DFT results

PET-OMat-S (machine-learned potential) predicts that AgSbSe in Pnma has a B0 of 36 GPa.
SevenNet-0 (machine-learned potential) gives chalcopyrite MgSb2Sn a B0 of 41 GPa.